{"compound": "wurtzite GaN co-doped with Ca (16.7% of cation sites) and Nb (8.33% of cation sites)", "system": "σ = 0, single SQS configuration, Ga36Ca8Nb4N48", "method": "DFT-PBEsol", "remark": "not checked against measurements", "unit-cell parameter a [Å]": 3.305, "unit-cell parameter c [Å]": 5.279}
{"compound": "wurtzite AlN co-doped with Sr (8.33% of cation sites) and Hf (8.33% of cation sites)", "system": "σ = 0, single SQS configuration, Al40Sr4Hf4N48", "method": "DFT-r2SCAN", "remark": "not checked against measurements", "unit-cell parameter a [Å]": 3.220, "unit-cell parameter c [Å]": 5.098}
{"compound": "wurtzite AlN doped with 25% Nd on the cation sites", "system": "σ = 0, single SQS configuration, Al36Nd12N48", "method": "DFT (LDA)", "remark": "not checked against measurements", "unit-cell parameter a [Å]": 3.278, "unit-cell parameter c [Å]": 5.184}
{"compound": "layered hexagonal (held flat) AlN with Sc on 41.7% of the cation sites", "system": "clamped to the wurtzite phase's (0001) plane at +1% biaxial strain, one quasi-random Al28Sc20N48 cell", "method": "r²SCAN+rVV10", "remark": "not checked against measurements", "unit-cell parameter a [Å]": 3.341, "unit-cell parameter c [Å]": 4.444}
{"compound": "layered hexagonal AlN co-doped with 8.33 cat% Mg and 8.33 cat% Ti, held flat", "system": "wz (0001) in-plane lattice, ε_∥ = -3%, 1 SQS, Al40Mg4Ti4N48", "method": "r²SCAN+rVV10", "remark": "not checked against measurements", "unit-cell parameter a [Å]": 3.053, "unit-cell parameter c [Å]": 4.588}
{"compound": "rock salt Al0.75Sc0.25N with Ti on 12.5% of the cation sites and compensating vacancies on 4.17% of the cation sites", "system": "stress-free, one quasi-random Al28Sc12Ti6N48 cell", "method": "r²SCAN+rVV10", "remark": "not checked against measurements", "unit-cell parameter a [Å]": 4.198}
{"compound": "wurtzite Al0.75Sc0.25N with Zn on 8.33% of the cation sites and Ti on 8.33% of the cation sites", "system": "stress-free, one quasi-random Al28Sc12Ti4Zn4N48 cell", "method": "DFT-HSE06", "remark": "not checked against measurements", "unit-cell parameter a [Å]": 3.258, "unit-cell parameter c [Å]": 5.004}
{"compound": "rutile TiO2/SnO2 (110) superlattice", "system": "3 and 1 cation planes in turn, stress-free, space group P1, the ideal rutile cell's axes a ≤ b", "method": "DFT-PBEsol", "remark": "not checked against measurements; the rutile cell can't hold a distortion that may lower it", "cell parameter a [Å]": 4.656, "length of lattice vector b [Å]": 4.664, "c-axis length [Å]": 3.012, "V per formula unit [Å3]": 32.70, "maximum lattice angle deviation from 90° [°]": 0.9}